ωB97M-V//r²SCAN+rVV10 predicts that the reaction O-H* + Mo(NtBu)2(NMe2)2 → O-Mo(NtBu)2(NMe2)* + HNMe2 (Mo(NtBu)2(NMe2)2 = bis(tert-butylimido)bis(dimethylamido)molybdenum) at a full inhibitor layer of ethanol (bound by EtOH + OH* → C2H5O* + H2O; 5.4 per nm²), less one molecule per cell, on amorphous Al₂O₃ film surface with an areal OH density of 7.2/nm² (1.11 nm² of surface per supercell) (remark: not checked against measurements; one patch of a glass that a learned potential made; the slab has a lower form) has a reaction energy before product desorption, relative to the separated reactants of 0.35 eV and an overall energy change of reaction from isolated reactants to isolated products of 0.88 eV.